We ran HSE06 hybrid DFT on the complex formed by N at the O position and a Zn vacancy in ZnO (zinc oxide) (charge 0, spin 1/2, about C1 symmetry, nucleus: Zn with 3 O at 1.96 to 2.02 Å and 1 N at 1.99 Å, 1.99 Å from the atom with the most spin) (remark: this charge is never the stable one; the isotropic part lacks core polarization) and found that its isotropic hyperfine coupling constant of ⁶⁷Zn is -11.5 MHz and its ⁶⁷Zn anisotropic hyperfine constant b (A∥ = a + 2b) is 1.98 MHz. We ran HSE06 hybrid DFT on the complex formed by Si at the Ga position and a Zn antisite on the Ga site in InGaZnO4 (IGZO) (P2/m) (Ga and Zn ordered in rows, charge +1, spin 1/2, about C1 symmetry, nucleus: Zn with 4 O at 1.94 to 1.99 Å, 2.5 Å from the atom with the most spin) (remark: the isotropic part lacks core polarization) and found that its isotropic hyperfine coupling constant of ⁶⁷Zn is -20.1 MHz and its ⁶⁷Zn anisotropic hyperfine constant b (A∥ = a + 2b) is 2.38 MHz.